α-cristobalite SiO2 (101) with silanol number αOH = 4.9 nm⁻² (single silanols), C atom (in C2H6InO3; bonded to 3 H and In) of the adsorbed product of the step O-InMe2* + O3 → O-InMe(OOOMe)* (earlier: InMe3 binds at O-H and loses Me as CH4), adsorbed at a surface density of 0.61 × 10¹⁴ per cm² / r2SCAN ΔSCF on r2SCAN+rVV10 geometries (remark: not checked against measurements; the product may have lower forms) / core-level C 1s binding-energy shift (relative to C bonded to 3 H and In in gaseous InMe3) 0.55 eV / initial-state part of the C 1s shift (relative to C bonded to 3 H and In in gaseous InMe3) 1.15 eV / final-state (screening) part of the C 1s shift (relative to C bonded to 3 H and In in gaseous InMe3) -0.60 eV